{"formula": "Y2Pd6P3", "sg": "P31m", "case": "S substitutional on P, 1 in 9", "xc": "DFT (r2SCAN)", "density of states within about 0.4 eV of the Fermi level [states/eV per atom]": 0.424}
{"formula": "Ca2LaAlN", "sg": "P4/mmm", "case": "neutral La antisite on the Ca site, 30-atom cell", "xc": "hybrid DFT (HSE06)", "density of states within about 0.4 eV of the Fermi level [states/eV per atom]": 0.563}
{"formula": "La3Al4Si6", "sg": "P-3m1", "xc": "rev-vdW-DF2", "density of states within about 0.4 eV of the Fermi level [states/eV per atom]": 0.329}
{"formula": "Zr4InN3", "sg": "P63/mmc", "case": "P substitutional on N (site 2 of 2), 1 in 18", "xc": "DFT (r2SCAN)", "density of states within about 0.4 eV of the Fermi level [states/eV per atom]": 0.279}
{"formula": "Sc2Pd5Al", "sg": "Pbam", "case": "neutral N at an interstitial site, 32-atom cell", "xc": "OFR2", "density of states within about 0.4 eV of the Fermi level [states/eV per atom]": 0.400}
{"formula": "TiSn2PtS8", "sg": "P2/m", "case": "neutral S vacancy (next to 2 Sn and 1 Ti), 24-atom cell", "xc": "rVV10", "density of states within about 0.4 eV of the Fermi level [states/eV per atom]": 0.205}
{"formula": "TaNbCr2Mo8", "sg": "C2/m", "xc": "DFT (r2SCAN)", "density of states within about 0.4 eV of the Fermi level [states/eV per atom]": 0.562, "shear modulus (Hill average) [GPa]": 111.2, "Young's modulus (Hill average) [GPa]": 290.9, "highest zone-centre vibration of the computed cell [cm⁻¹]": 287.5, "energy of mixing from NbCrMo4 and TaCrMo4 in the Cmmm structure [meV/atom]": 0.021, "Poisson's ratio (Hill average)": 0.308}
{"formula": "Y3GeTe2", "sg": "Immm", "xc": "DFT (r2SCAN)", "density of states within about 0.4 eV of the Fermi level [states/eV per atom]": 0.324}
{"formula": "Fe2Si", "sg": "P-3m1", "case": "Al substituting for Si, 1 in 12", "xc": "BEEF-vdW", "density of states within about 0.4 eV of the Fermi level [states/eV per atom]": 0.649, "spin polarisation near the Fermi level [%]": 29.06, "net spin moment of the cell [μB]": 23.2, "largest spin moment on one atom [μB]": 2.521}
{"formula": "SrPtGa", "sg": "P-6m2", "xc": "DFT (r2SCAN)", "density of states within about 0.4 eV of the Fermi level [states/eV per atom]": 0.604}
{"formula": "hexagonal TiB2", "case": "Ga substitutional on Ti, 1 in 8", "xc": "DFT (PBEsol)", "density of states within about 0.4 eV of the Fermi level [states/eV per atom]": 0.146}
{"formula": "Au7Ag3Sn2", "sg": "P2/m", "xc": "DFT (r2SCAN)", "density of states within about 0.4 eV of the Fermi level [states/eV per atom]": 0.345}
{"formula": "RuNiCu2Al4", "sg": "Amm2", "xc": "AM05", "density of states within about 0.4 eV of the Fermi level [states/eV per atom]": 0.318}
{"formula": "VNi14Ge", "sg": "P4/mmm", "case": "neutral O at an interstitial site, 32-atom cell", "xc": "rVV10", "density of states within about 0.4 eV of the Fermi level [states/eV per atom]": 1.369, "spin polarisation near the Fermi level [%]": -29.56, "net spin moment of the cell [μB]": 7.526, "largest spin moment on one atom [μB]": 0.494}
{"formula": "VNi2Si3", "sg": "R3m", "case": "neutral Ni vacancy (next to 5 Si and 3 V), 24-atom cell", "xc": "DFT (PBEsol)", "density of states within about 0.4 eV of the Fermi level [states/eV per atom]": 0.531}
{"formula": "Sc2ZrO", "sg": "Cmmm", "case": "neutral Sc vacancy, 36-atom cell", "xc": "HISS", "density of states within about 0.4 eV of the Fermi level [states/eV per atom]": 0.617}
{"formula": "Nb2MoRu9", "sg": "P4/mmm", "xc": "DFT (r2SCAN)", "density of states within about 0.4 eV of the Fermi level [states/eV per atom]": 1.022}
{"formula": "AuInTe4", "sg": "P-1", "xc": "r2SCAN+SOC", "density of states within about 0.4 eV of the Fermi level [states/eV per atom]": 0.384}
{"formula": "LaZrNi8B2", "sg": "P6/mmm", "case": "neutral B vacancy, 36-atom cell", "xc": "vdW-DF", "density of states within about 0.4 eV of the Fermi level [states/eV per atom]": 0.632}
{"formula": "ordered W0.5Mo0.5Pd2", "sg": "P4/mmm", "case": "Nb substitutional on W, 1 in 9", "xc": "DFT (PBEsol)", "density of states within about 0.4 eV of the Fermi level [states/eV per atom]": 0.735}
{"formula": "AuSnSb2", "sg": "I-42d", "case": "Si substitutional on Sn, 1 in 8", "xc": "DFT (PBEsol)", "density of states within about 0.4 eV of the Fermi level [states/eV per atom]": 0.434}
{"formula": "CaTcF6", "sg": "Fm-3m", "case": "neutral Ca vacancy, 32-atom cell", "xc": "rev-vdW-DF2", "remark": "doubtful: the average over energy may be far from the value at the Fermi level itself, and can even change the other way", "density of states within about 0.4 eV of the Fermi level [states/eV per atom]": 1.046}
{"formula": "NbVMo2F12", "sg": "I4/mmm", "xc": "DFT (PBEsol)", "remark": "not the ground state; doubtful: two programs disagree under PBEsol", "density of states within about 0.4 eV of the Fermi level [states/eV per atom]": 0.488, "spin polarisation near the Fermi level [%]": 4.98, "largest spin moment on one atom [μB]": 2.251}
{"formula": "Zr2Al2Si2C5", "sg": "R-3m", "case": "Ge substitutional on C (4-fold site), 1 in 15", "xc": "MS-PBEl", "density of states within about 0.4 eV of the Fermi level [states/eV per atom]": 0.182}